First-principles data

Within DFT (PBEsol), WAu2 (Immm) is found to have a lowest optical phonon at the zone centre (negative if imaginary) of 75.99 cm⁻¹.